We ran rev-vdW-DF2 on SiOH on the (110) surface of molybdenum and found that its shortest Si-Mo distance (adsorbate Si, surface Mo) is 2.45 Å, its O–H bond distance in the adsorbate is 0.97 Å and its O–Si bond distance in the adsorbate is 1.66 Å.
When a P_i center in rhombohedral Sb2Te3 (space group R-3m) is calculated with hybrid DFT (HSE06) (remark: a lower state may be missing; this method missed its lab check), the highest thermodynamically stable charge state is 0.00 e and the q_min (lowest stable charge state) is -1 e.
We ran ωB97M-V//r2SCAN+rVV10 on the reaction Ga* + F* + SiCl4(g) → GaCl* + SiFCl3(g) at a top Ga atom (originally bonded to 3 N and 3 F) on GaN(0001), with three F for every four top Ga atoms (A = 1.40 nm² per surface cell) (remark: not checked against measurements; the polar slab has an unscreened field) and found that its reaction energy of the ligand's uptake is -0.99 eV.
When the gas-phase ion-pair formation e⁻ + Ag(PMe3) → Ag⁻ + PMe3⁺ + e⁻ is calculated with PBE0-D3(BJ)//ωB97X-D3(BJ) (remark: not checked against measurements), the thermochemical threshold at 0 K is 6.99 eV.